compound	space group	system	theory	remark	defect formation enthalpy ΔH_f [eV]
ZrSnSe4	P-3m1	neutral Sn-on-Zr antisite, 24-atom cell, from the pure elements	LDA	doubtful: it includes the strain energy of another functional's geometry	3.58